First-principles data

- a-InGaO (In:Ga = 1:1), pristine structure from quench run 6: LAK ΔSCF on r2SCAN geometries (remark: such values missed their lab check; a learned potential made the glass) shift in the average binding-energy separation (O 1s minus In 3d) with respect to crystalline In2O3 0.12 eV, change in the average O 1s − Ga 2p binding energy difference relative to crystalline β-Ga2O3 -0.21 eV